Simulation summary

DFT (r2SCAN) gives Sn2Si4GeC (space group Pm) (at p = 4.5 GPa) a distance from Si to its farthest first-shell neighbor of 2.586 Å and a volume change of -4.789 %.

HSE06+D3 predicts that C4H8N2O4 (space group C2/m) ([100], [010] shear strain component = +1.2%) has an average nearest-neighbor distance of 1.125 Å, a distance from oxygen to the closest atom in its first coordination shell of 1.253 Å and a distance from O to its farthest first-shell neighbor of 1.254 Å.